Computed values

With r2SCAN (VASP), we obtain for tin on a gallium site at a coherent twin boundary (CTB) on (111) in GaP [F-43m, cubic] (rotational twin, defect charge q = +1) a net atomic charge of Sn from Bader analysis, site nearest the fault plane of 1.0 e, a minimum Sn–P separation for the site nearest the fault plane of 2.499 angstrom, a Sn off-site displacement (site nearest the fault plane) of 0.01 angstrom, a Bader charge of Sn far from the fault of 1.0 e, a smallest tin–phosphorus separation well away from the fault of 2.496 angstrom and a distance of the Sn atom from its ideal site in the bulk-like region far from the fault of 0.01 angstrom.
Calculations on Ir_Cu at the (111) extrinsic stacking fault in Cu [Fm-3m, cubic] with PBEsol on r2SCAN geometries (remark: not checked against measurements) yield a ΔE_seg (site adjacent to the fault plane, nearest position, negative = segregation favored) of 0.027 eV and a minimum segregation energy among sites near the fault, negative if attractive of 0.009 eV.
With optB88-vdW//r2SCAN+rVV10, we obtain for the reaction HfI4 → HfI3* + I* at a full inhibitor layer of butanal (bound by butanal → C4H7O* + ½ H2; 4.0 per nm²) on W (110), bare (A = 1.48 nm² per cell) (remark: not checked against measurements; the inhibitors move aside, over an unknown barrier) a reaction energy with the products still adsorbed, referenced to the separated reactants of 0.57 eV.
With r2SCAN+rVV10, we obtain for the (2×1)-reconstructed Si0.5Ge0.5(100) surface with every dimer atom capped by a single Cl, after adsorbing 3.3 × 10¹⁴ O atoms/cm² (surface area of 1.23 nm² per cell) (remark: a rebuilt layer, which a real surface needn't reach; one random arrangement of the alloy) an average Bader charge on added O atoms coordinated to 2 Si of -1.68 e and an average O–Si distance for added O with 2 bonded Si neighbours of 1.632 angstrom.
Calculations on an Os substitutional on Si (OsSi) in beta-Si3N4 [P63/m, hexagonal] (total spin moment of 1 μB in the +1 charge state and 0 μB in the 0 charge state) with HISS (remark: such values missed their lab check) yield a 0 K emission peak width (FWHM) for capture of a CBM electron by the +1 charge state of 0.51 eV and a PL band width W(0 K) for hole capture by the 0 state of 0.50 eV.
With r2SCAN+rVV10, we obtain for the etch step (*C)3Si(OH) + HBr(g) → (*C)2SiBr(OH) + *CH (HBr breaking the Si-C back bond) on 4H-SiC(0001) with a monolayer of OH (one on each top-layer Si) (simulation cell of 0.98 nm²) (remark: on the hexagonally stacked one of this polytype's two terraces) a bond length d_Si–Br in the product for the bond formed in the reaction of 2.31 angstrom and a bond length d_C–H in the product for the bond formed in the reaction of 1.09 angstrom.
Calculations on the reaction Zr* + 4 F* + 3 CH4(g) → Zr vacancy + ZrF(CH3)3(g) + 3 HF(g) at a top Zr atom (originally bonded to 6 F) on β-ZrF4(100) (1.54 nm² cell) with r2SCAN+rVV10 (remark: this method missed its lab check on which materials etch) yield a ΔE_overall per atom removed of 10.89 eV.
Calculations on an isolated pair of neutral W and Os atoms (lowest electronic state found, spin-unrestricted) with scalar-relativistic r2SCAN (remark: spin-contaminated, so the true ground state's may differ) yield a number of unpaired electrons (nα − nβ) at r = 0.9 Å of 2, a number of unpaired electrons (nα − nβ) at r = 1 Å of 2, a number of unpaired electrons (nα − nβ) at r = 1.1 Å of 2 and a number of unpaired electrons (nα − nβ) at r = 2 Å of 2.
With HISS, we obtain for O-vacancy defect in a-In-Ga-Zn-O of metal composition In:Ga:Zn = 5:1:6 (atomic) (162-atom model no. 2, EF = E_CBM, chemical potential from ½O2) (remark: a learned potential made the glass; not checked against measurements; corrected for the glass's own relaxation) a ΔEf(min) + ΔEm(long-range) for charge state +2 of 4.06 eV.
With DFT-r2SCAN, we obtain for a Ga atom (bonded to 5 O; 3.27 Å from the defect) at interstitial H (charge -1; as a hydroxyl; nearest metals In at 2.4 Å, In at 2.5 Å, In at 2.6 Å, Ga at 2.8 Å and In at 3.1 Å) in a-In-Ga-O (cation ratio In:Ga = 2:1) (remark: not checked against measurements; a learned potential made the glass; the structure isn't a minimum in HSE06; it may ionize in a larger cell; metals trap two of the electrons, and in HSE06 such forms are almost never as stable as charge +1; without the cell's charged background, about 0.2 eV higher per unit of positive charge; with the core hole its sign may differ) an initial-state Ga 1s core-level binding energy shift relative to the Ga average in the defect-free film of -0.29 eV and an initial-state Ga 1s core-level binding energy shift relative to the same atom in the defect-free structure of -0.12 eV.
Calculations on a free-standing 2.34 nm thick (110) film of Ta [Im-3m] (10 atomic layers, 300 K, current along [1-1-1]) with PBEsol on rescaled r2SCAN geometries (remark: not checked against measurements) yield a ballistic electrical conductance per unit transverse length of 43.1 G₀/nm, an area-normalized ballistic conductance of 1.44 ×10¹⁵ S/m², a Sharvin conductance per unit area relative to the bulk value of 0.798 and a (σ/τ)/(σ/τ)_bulk at equal constant τ of 0.638.
Calculations on loss of one Br atom from adsorbed SiBrCl2 to the surface, forming SiCl2* and Br*, on Si-terminated MoSi2(112) in the tetragonal phase with RPBE//rev-vdW-DF2 yield an activation barrier relative to the adsorbed reactant of 0.54 eV.
With r2SCAN on HSE06 geometries, we obtain for a missing O atom (VO) in HfO2 [Pca21, orthorhombic] (charge +1, spin 1/2, on the O site with 3 Hf at a mean 2.10 Å, about C1 symmetry, nucleus: O with 3 Hf at 2.05 to 2.14 Å, 3.24 Å from the atom with the most spin, mean of 2 alike) (remark: the electron may be partly the host's own) an oxygen-17 quadrupole coupling constant (QCC) of 1.09 MHz and a site spin magnetisation (Voronoi-cell integration) of 0.048 electrons.
Calculations on an O vacancy (charge +1; the missing O was bonded to 4 In; nearest metals In at 2.0 Å, In at 2.0 Å, In at 2.3 Å, In at 3.6 Å and In at 3.7 Å) in amorphous oxide with a metal composition of In:Ga:Zn = 5:1:3 with DFT-HSE06 (remark: not checked against measurements; a learned potential made the glass; it may ionize in a larger cell) yield a relative energy E_rel (zero at the mean of the two neighboring charge states, positive for a never-stable form) of 0.84 eV.
With transition-state theory on optB88-vdW//r2SCAN+rVV10, we obtain for the reaction C4H4N* + H2 → pyrrole + H* at a full inhibitor layer of pyrrole (bound by pyrrole + OH* → C4H4N* + H2O; 2.7 per nm²) on amorphous Al2O3 with 7.2 OH per nm² (1.11 nm² cell, gas at 10 Pa) (remark: r2SCAN+rVV10 missed its lab check on layers' densities and losses; a higher saddle may lie on the way; one patch of a glass that a learned potential made; the slab has a lower form) an Arrhenius activation energy referenced to the adsorbed state at 250 °C of 1.84 eV, a lg(k/s⁻¹) for the reaction starting from the adsorbed state, 250 °C of -6.8, a log10 of the backward rate constant (s⁻¹) at 250 °C of 5.3 and a log10 of the reaction probability at 250 °C of -20.0.
With rev-vdW-DF2, we obtain for adsorbed H atom on F-precovered Mo(110), F precoverage 7.1 × 10¹⁴ cm⁻² (in-plane cell area 1.12 nm²) a net QTAIM charge on the adsorbate of -0.37 e, a work function shift upon adsorption of 0.03 eV and an ω_max of the adsorbate (harmonic) of 1474 1/cm.
Calculations on antipolar orthorhombic (Pbca) ZrO2 with Ge on 12.5% of the cation sites, with the dopants filling adjacent cation planes in turn, normal to the polar phase's a axis (stress-free, Zr28Ge4O64 cell) with DFT (LDA) (remark: not checked against measurements) yield an energy relative to the polar orthorhombic Pca2_1 phase of 25.4 meV per formula unit.
With DFT-r2SCAN, we obtain for a vacant Ge site near the interface between a SiO2 layer and the underlying Si0.75Ge0.25(001) held at the in-plane lattice constant of Si (7.7 Å from interface 1 on the Si0.75Ge0.25 side, at a site with 1 Ge and 3 Si nearest neighbours) (remark: one site in one model; not converged with the cell's size; the same calculation in HSE06 missed its lab check) an effective correlation energy U for defect charge q = 0 of 0.33 eV, an effective correlation energy U for defect charge q = -1 of 0.26 eV and an effective correlation energy U for defect charge q = -2 of 0.78 eV.
Calculations on the H–vacancy complex (H(i)–v(C)) in cubic diamond (C) (charge -1, spin 1, about C3v symmetry, nucleus: C with 4 C at 1.53 to 1.54 Å, 2.43 Å from the atom with the most spin, mean of 3 alike) with DFT-HSE06 yield a carbon-13 contact hyperfine coupling of 13.1 MHz, a ¹³C anisotropic hyperfine parameter b (A∥ = a + 2b) of 1.82 MHz, a site spin magnetisation (Voronoi-cell integration) of 0.027 electrons, a s-projected spin magnetization within the atom's PAW sphere of 0.004 electrons and a p-projected spin magnetization within the atom's PAW sphere of 0.017 electrons.
With transition-state theory on rev-vdW-DF2//r2SCAN+rVV10, we obtain for the reaction O-H* + HfCp(NMe2)3 → O-Hf(C5H5)(NMe2)2* + HNMe2 (HfCp(NMe2)3 = (cyclopentadienyl)tris(dimethylamido)hafnium) on amorphous Ta2O5 surface with an OH density of 4.7 nm⁻² (supercell area 1.27 nm², p_gas = 10 Pa) (remark: not checked against measurements; an upper limit; one patch of a glass that a learned potential made; the slab has a lower form) an Arrhenius activation energy for product desorption into the gas phase at 250 °C of 0.67 eV and a log10[k_des(product) (s⁻¹)] at 250 °C of 12.3.
With scalar-relativistic ωB97M-V, we obtain for an isolated pair of neutral Cd and La atoms (lowest electronic state found, spin-unrestricted) (remark: unlike r2SCAN's) a number of unpaired electrons (nα − nβ) at r = 0.6 Å of 3, a number of unpaired electrons (nα − nβ) at r = 1 Å of 3, a number of unpaired electrons (nα − nβ) at r = 1.5 Å of 1, a number of unpaired electrons (nα − nβ) at r = 1.6 Å of 1 and a number of unpaired electrons (nα − nβ) at r = 1.8 Å of 1.
Calculations on a C atom (in a molecule with no bond to the surface; bonded to 3 H and C) of intact adsorbed BuOH on hydroxylated α-cristobalite SiO2(101) (single silanols, 4.9 OH/nm²) (adsorbate coverage of 0.61 per nm²) with PBEsol ΔSCF on r2SCAN+rVV10 geometries (remark: not checked against measurements) yield a core-level C 1s binding-energy shift (relative to C bonded to 3 H and C in gaseous BuOH) of -0.19 eV.
With RPBE, we obtain for the FCC Ir (111)/BCC Ta (110) (7 atomic layers)/FCC Ir (111) stack (stacking sequence from the bottom, 6:5:6 surface-cell match, coherency strain at most 0.9%, relative azimuthal rotation of close-packed rows between neighbours 19° then 19°, twin relationship between the leads) (remark: the same calculation in r2SCAN missed its lab check; an idealized interface) a work of adhesion Wad at the Ta/upper Ir interface of 4.86 J m⁻².
With DFT-PBEsol, we obtain for Ir(Ta) Σ11 (113)/[1-10] symmetric tilt grain boundary, fcc Ir host with Ta at the boundary (0.86 nm² per solute atom) (remark: the same calculation in r2SCAN missed its lab check) a solute segregation energy to the lowest-energy site from a substitutional site in bulk Ir (negative if bound) of -0.10 eV.